Simulation summary

Compound  Case  Functional  Remark  Arrhenius activation energy for molecular desorption (250 °C) [eV]  log10 of the pre-exponential factor for molecular desorption in s⁻¹ at 250 °C  Decadic logarithm of the molecular desorption rate constant in s⁻¹ at 150 °C  Decadic logarithm of the molecular desorption rate constant in s⁻¹ at 250 °C  Decadic logarithm of the molecular desorption rate constant in s⁻¹ at 350 °C
methyl-terminated amorphous SiO2 with residual OH (2.8 Si-CH3 and 1.4 OH per nm²), a model of SiOCH  bis(cyclopentadienyl)ruthenium adsorbed on a full inhibitor layer of acetic acid (bound by AcOH + OH* → C2H3O2* + H2O; 0.7 per nm²), supercell area of 1.45 nm²  transition-state theory on r²SCAN+rVV10  not checked against measurements; one patch of a glass that a learned potential made; the slab may have a lower form; with estimated vibrations  0.46  16.3  10.8  11.9  12.6